[HSE06 hybrid DFT] neighbouring Nb_W + P_Se defect pair in a free-standing 2H-WSe2 monolayer (remark: such sites, shapes and spins missed their lab check): distance from P to the nearest W atom, charge state q = -2 = 2.44 Å, Bader charge of P for the defect in charge state -2 = -0.72 e